amorphous Ga-Zn-O with Ga:Zn = 2:1, Zn atom (bonded to 4 O; to 5 O without the defect; 2.58 Å from the defect) at an O vacancy holding one H (charge +1; as H on metal; the missing O was bonded to 2 Ga and 2 Zn; nearest metals Ga at 1.8 Å, Zn at 2.1 Å, Ga at 2.4 Å, Zn at 2.6 Å and Ga at 3.4 Å); LAK on r2SCAN geometries (remark: such values missed their lab check; a learned potential made the glass); ⁶⁷Zn C_Q -29.7 MHz